| Formula | Symmetry | Case | Theory | Stokes shift ΔS for Sb³⁺ ions [eV] |
|---|---|---|---|---|
| Lu2OF4 | Pmma | ion: Sb3+ | r2SCAN with spin-orbit coupling, ΔSCF | 1.69 |